trigonal Bi2SbTe3 [#164] | rev-vdW-DF2 | calculated E_gap 0.00 eV
Na2W2O7 [P-1] | HSE | calculated direct gap Eg^dir 4.95 eV
CuBTeS [Cc] | r²SCAN | net magnetic moment μ 0.00 Bohr magnetons per atom
Ca10AlTi8NbSi10O50 [P-1] | r2SCAN+rVV10 | formation energy -3.36 eV per atom
monoclinic LaPd2Si2 [#15] | r²SCAN | net transport spin polarization along the majority-spin direction 0.00 % | smallest principal plasma frequency 2.59 eV | max. eigenvalue of the ωp tensor 4.31 eV | ρλ figure of merit 17.8 10⁻¹⁶ Ω m² | best-axis ρλ product 13.7 10⁻¹⁶ Ω m² | ρ × λ (worst-case axis) 27.2 10⁻¹⁶ Ω m²
monoclinic Ba5SbTe2I2 [#12] | r2SCAN+rVV10 | cell volume per atom 43.2 Å³/atom
monoclinic Mn5O8 [#12] | r²SCAN | net magnetic moment μ 0.00 Bohr magnetons per atom
brownmillerite Sr2In2O5 [#46] | an optimally tuned hybrid with spin-orbit coupling | calculated E_gap 3.03 eV